Simulation summary

Ba6AlSbP (space group P-6) by PET-OMat-S (machine-learned potential) → volume 41 Å³ per atom